PBEsol run on Pb₂O₃(001) (Pnma), 11.7 Å thick (remark: doubtful: the cells may differ in a second way, such as a distortion that only some of them made, so their differences needn't come from the stated change) finished: surface energy = 0.63 J m-2